CaPbTi2O6 (P4mm, tetragonal), -0.75% strain applied along the [110] axis / DFT (PBE) / mean strain normal to the load axis: 0.421 %
B2TaNbO8 (I-4m2, tetragonal), +1% strain applied along the [110] axis / DFT-LDA / mean strain normal to the load axis: -0.319 %